First-principles data

| Crystal | Space group | Functional | Result |
|---|---|---|---|
| V₂CrCoIr₂Al₂ | P-4m2 | r2SCAN | mean Bader charge (V) 1.12 e; mean Bader charge (Cr) 0.21 e; mean Bader charge (Co) -0.54 e; mean Bader charge (Ir) -2.96 e; mean Bader charge (Al) 2.01 e |
| Re₂Te₃S | P-1 | r2SCAN+rVV10 | mean Bader charge (Re) 0.49 e; mean Bader charge (Te) -0.11 e; mean Bader charge (S) -0.64 e |
| Fr4PuO5 | I4 | r2SCAN+U | mean Bader charge (Fr) 0.84 e; mean Bader charge (Pu) 2.52 e; mean Bader charge (O) -1.18 e |
| Ca5Ag2N2 | C2/m | r2SCAN+rVV10 | mean Bader charge (Ca) 1.33 e; mean Bader charge (Ag) -1.31 e; mean Bader charge (N) -2.02 e |
| C₁₁H₁₀BrF₃N₂O₃S | P-1 | r2SCAN+rVV10 | mean Bader charge (F) -0.68 e |
| Sc-Au-Zn compound Sc₃AuZn | Cmcm | r2SCAN | mean Bader charge (Sc) 1.27 e; mean Bader charge (Au) -2.30 e; mean Bader charge (Zn) -1.26 e |
| calcium gallium silicide Ca₂GaSi₃ | Imm2 | r2SCAN | mean Bader charge (Ca) 1.36 e; mean Bader charge (Ga) -0.50 e; mean Bader charge (Si) -0.74 e |
| yttrium iridium boride Y₃Ir₇B₂ | R-3m | r2SCAN | mean Bader charge (Y) 1.76 e; mean Bader charge (Ir) -0.78 e; mean Bader charge (B) 0.11 e |
| Li2CaZrF8 | I-4 | r2SCAN | mean Bader charge (Li) 0.92 e; mean Bader charge (Ca) 1.70 e; mean Bader charge (Zr) 2.90 e; mean Bader charge (F) -0.80 e |
| Au-Be compound Au₂Be | I4/mmm | r2SCAN | mean Bader charge (Au) -0.79 e; mean Bader charge (Be) 1.59 e |
| C₃H₇NO | P-1 | r2SCAN+rVV10 | mean Bader charge (C) 0.71 e; mean Bader charge (H) 0.06 e; mean Bader charge (O) -1.26 e; mean Bader charge (N) -1.30 e |
| magnesium titanium tantalum nitride Mg₃Ti₂TaN₆ | C2/m | r2SCAN | mean Bader charge (Mg) 1.72 e; mean Bader charge (Ti) 2.00 e; mean Bader charge (Ta) 2.49 e; mean Bader charge (N) -1.94 e |
| barium silver copper sulfide BaAgCuS₂ | Cmme | r2SCAN | mean Bader charge (Ag) 0.33 e; mean Bader charge (Ba) 1.47 e; mean Bader charge (Cu) 0.36 e; mean Bader charge (S) -1.08 e |
| cesium ytterbium selenide CsYbSe₂ | P6₃/mmc | r2SCAN+rVV10 | mean Bader charge (Cs) 0.77 e; mean Bader charge (Yb) 1.78 e; mean Bader charge (Se) -1.27 e |
| Mn₃Se₂S₄ | P3m1 | r2SCAN+rVV10 | mean Bader charge (Mn) 1.28 e; mean Bader charge (Se) -0.51 e; mean Bader charge (S) -0.70 e |
| chromium phosphide Cr₃P | Pm-3n | r2SCAN | mean Bader charge (Cr) 0.46 e; mean Bader charge (P) -1.39 e |
| Ag₃SbSe₄ | I-42m | r2SCAN+rVV10 | mean Bader charge (Ag) 0.33 e; mean Bader charge (Sb) 1.16 e; mean Bader charge (Se) -0.54 e |
| La-Ir-Ag compound La₂IrAg | P2₁/m | r2SCAN | mean Bader charge (La) 1.36 e; mean Bader charge (Ir) -1.76 e; mean Bader charge (Ag) -0.95 e |
| Y-Mn-Sn compound Y₂MnSn₂ | C2/m | r2SCAN | mean Bader charge (Y) 1.55 e; mean Bader charge (Mn) -0.04 e; mean Bader charge (Sn) -1.53 e |
| Y-Sc-Sn compound YSc₂Sn | P4/mmm | r2SCAN | mean Bader charge (Y) 1.00 e; mean Bader charge (Sc) 0.69 e; mean Bader charge (Sn) -2.38 e |
| La2Pd2Ag3 | C2/m | r2SCAN | mean Bader charge (La) 1.48 e; mean Bader charge (Pd) -0.95 e; mean Bader charge (Ag) -0.36 e |
| rubidium strontium arsenide RbSrAs | P4/nmm | r2SCAN+rVV10 | mean Bader charge (Rb) 0.73 e; mean Bader charge (Sr) 1.34 e; mean Bader charge (As) -2.07 e |
| C₈H₁₀O₃ | P-1 | r2SCAN+rVV10 | mean Bader charge (C) 0.31 e; mean Bader charge (H) 0.12 e; mean Bader charge (O) -1.22 e |
| Sr-Pb compound Sr₅Pb₃ | I4/mcm | r2SCAN | mean Bader charge (Sr) 1.28 e; mean Bader charge (Pb) -2.14 e |
| sodium cerium protactinium telluride Na₄Ce₃PaTe₈ | R-3m | r2SCAN+rVV10 | mean Bader charge (Na) 0.86 e; mean Bader charge (Ce) 1.68 e; mean Bader charge (Pa) 1.85 e; mean Bader charge (Te) -1.29 e |
| CaPtSb | P-6m2 | r2SCAN | mean Bader charge (Ca) 1.47 e; mean Bader charge (Pt) -1.23 e; mean Bader charge (Sb) -0.24 e |
| InN | F-43m | r2SCAN | mean Bader charge (In) 1.53 e; mean Bader charge (N) -1.53 e |
| Y₂ON | C2/c | r2SCAN | mean Bader charge (Y) 1.82 e; mean Bader charge (O) -1.57 e; mean Bader charge (N) -2.07 e |
| Sr-Al compound Sr₈Al₇ | P2₁3 | r2SCAN | mean Bader charge (Sr) 1.23 e; mean Bader charge (Al) -1.40 e |
| cesium thallium protactinium chloride CsTlPaCl₆ | P-31c | r2SCAN+rVV10 | mean Bader charge (Cs) 0.89 e; mean Bader charge (Tl) 0.80 e; mean Bader charge (Pa) 2.49 e; mean Bader charge (Cl) -0.70 e |
| C10H10Br2Cu2N2 | P-1 | r2SCAN+rVV10 | mean Bader charge (N) -1.29 e; mean Bader charge (H) 0.07 e; mean Bader charge (Cu) 0.59 e; mean Bader charge (C) 0.19 e; mean Bader charge (Br) -0.57 e |
| Pt2AuTe3 | P-3m1 | r2SCAN | mean Bader charge (Pt) -0.40 e; mean Bader charge (Au) -0.08 e; mean Bader charge (Te) 0.29 e |